Computed values

Crystal, Symmetry, Case, Theory, Result, experiment
Ni3ZnO4, I4/mmm, -, r2SCAN+U, maximum on-site magnetic moment 1.66 μ_B; net magnetization 0.00 T; E(lowest non-FM order) − E(FM) -99 meV per magnetic atom, -
MoRuScO6, P21/c, -, r²SCAN, heat of formation -2.26 eV per atom, -
Nb2TiO3, P4/mmm, -, r2SCAN+U, bulk modulus B 249 GPa, -
orthorhombic dicalcium silicide (210) surface, -, -, r²SCAN, surface energy γ 0.82 J/m², -
thiospinel Ni2CuS4, -, "double counting: fixed, kelvin: 600", "PBEsol+DMFT at 600 K with a fixed double counting, paramagnetic", "band gap of the paramagnetic state from DMFT 0.0 eV; effective mass enhancement from dynamical mean-field theory 1.20; linear specific-heat coefficient γ (DMFT, per f.u.) 12.7 mJ/(mol K²); largest dynamically screened local magnetic moment along a single axis in the paramagnetic phase (DMFT) 0.20 μ_B; largest instantaneous local magnetic moment along one axis from DMFT 1.14 μ_B", -
BOF, Pnma, -, r²SCAN, magnetic moment per atom 0.00 μB per atom, -
W2Hf, P63/mmc, no spin, r²SCAN, density ρ 16.60 g/cm³; atomization energy per atom 7.57 eV per atom; D(EF) 0.387 per eV per atom, "W2Hf (Cu2Mg type, Fd-3m): density = 17.03 g/cm³"
MnCsSe2, I-42d, -, r²SCAN, magnetic moment per atom 1.00 μB per atom, -